Na3Li3V2F12 (R-3c) by r²SCAN+U → calculated bandgap 1.8 eV
La4SnSbN (Cmcm) by r²SCAN+rVV10 → magnetization 0.074 T, spin polarization of the density of states at the Fermi level 16 %
CaPdAu2 (R-3m) by r2SCAN meta-GGA → unscreened free-electron (Drude) plasma energy 4.51 eV, smallest principal value of unscreened ħω_p 3.94 eV, lowest plasmon energy ħω_pl 8.96 eV, localized surface plasmon resonance quality factor −ε1/ε2 at 633 nm 0.45, solar absorptance at zero transmittance 36 %, visible transmittance T_vis at a film thickness of 10 nm 31 %
Ti4C3N (R-3m) by r2SCAN meta-GGA → electronic density of states at the Fermi level N(EF) 0.18 per eV per atom